DFT results

Task: estimate the PBEsol result for NbFe3Ga2 (space group P-3m1).
Answer: lattice constant a 4.110 Å, lattice constant c 10.03 Å, density 9.052 g/cm³, mean distance to the nearest neighbour 2.480 Å and shortest distance between two atoms 2.460 Å

Q: What does HSE12 give for a Ca_Ba[0] center (site 1 of 5) in Ba5Ca (space group Amm2) (36 atoms per supercell)?
A: The density of states within about 0.4 eV of the Fermi level is 1.219 states/eV per atom.

Q: What does optB88-vdW give for a thin (11-20)-oriented layer of HfZrBiSb (approximately 10 Å thick)?
A: The work function is 3.91 eV.

Q: What does SevenNet-0 (machine-learned potential) give for NdRu2P2(100) surface (space group I4/mmm) (4.0 Å thick layer) (remark: not the ground state)?
A: The surface energy is 1.42 J/m².

In experiments on Al (phase not stated), the work function is 4.2 eV (mean of literature values).
Task: estimate the r2SCAN+D3(BJ)-ATM result for hexagonal close-packed aluminum(10-11) surface (19.6 Å thick layer).
Answer: work function 4.14 eV

Q: What does vdW-DF3-opt2 give for a Pd_Zr center in zirconium pentatelluride (ZrTe5) (space group Cmcm) (1 out of 6) (remark: doubtful: it includes the strain energy of another functional's geometry)?
A: The substitution energy is 3.60 eV.

Task: estimate the PBEsol result for Ti5WRu6 (space group Immm) (remark: without LO-TO splitting).
Answer: highest zone-center phonon frequency 318 cm⁻¹

Task: estimate the PET-MAD-S 1.6 (machine-learned potential) result for ScHfCu (space group I4mm) (remark: without LO-TO splitting).
Answer: highest zone-center phonon frequency 202 cm⁻¹

Task: estimate the SG4 result for a neutral Ru-on-Ti antisite (next to 1 Al, 8 Ru and 5 Ti) in Ti5Ru8Al3 (space group P2/m) (32-atom cell, from the pure elements) (remark: doubtful: it includes the strain energy of another functional's geometry).
Answer: formation energy 2.62 eV

Task: estimate the r2SCAN+SOC result for Sc2RuZn4(100) surface (space group P4/nmm) (16.7 Å thick layer) (remark: doubtful: it includes the strain energy of another functional's geometry).
Answer: surface energy 1.59 J/m²

Task: estimate the HSE12 result for KNaZnO2 (space group C2/c).
Answer: computed smallest direct gap 3.854 eV

Task: estimate the r2SCAN+SOC result for an Au_Ag center in Zr5AgSn3 (space group P63/mcm) (1 out of 4).
Answer: density of states within about 0.4 eV of the Fermi level 0.691 states/eV per atom

Q: What does HSE06 give for a vanadium atom occupying a Ge lattice site in Ga2GeO5 (space group Pnnm) (1 out of 4) (remark: doubtful: differences from other cells or methods may come from unequal k-meshes, smearings or other settings)?
A: The largest spin moment on one atom is 0.797 μB.

Task: estimate the LAK result for Hf3Pd3BiSb2 (space group P-62m) (remark: doubtful: it includes the strain energy of another functional's geometry).
Answer: energy of mixing from HfPdSb and HfPdBi in the P-62m structure -23.50 meV/atom

Q: What does HSEsol give for Bi substituting for Pt in PtSbTe (space group P213) (1 in 8)?
A: The density of states within about 0.4 eV of the Fermi level is 0.365 states/eV per atom.

Task: estimate the r2SCAN result for the (101) surface of Nb4WSi3 (space group I4/mcm) (9.0 Å film).
Answer: mean distance to the nearest neighbour 2.580 Å, distance between the film's outermost nuclei 7.654 Å and shortest distance between two atoms 2.524 Å